Calculated properties

Task: estimate the vdW-DF result for Sn₂CdPb₂SeTe₄ (Amm2, no. 38) (remark: doubtful: it includes the strain energy of another functional's geometry).
Answer: energy of mixing from Sn2Pb3SeTe4 and Sn2Cd3SeTe4 in the I4/mmm structure 1.939 meV/atom

Task: estimate the vdW-DF result for Sn₄Cd₅PbSe₂Te₈ (Amm2, no. 38) (remark: doubtful: it includes the strain energy of another functional's geometry).
Answer: energy of mixing from Sn2Pb3SeTe4 and Sn2Cd3SeTe4 in the I4/mmm structure 6.251 meV/atom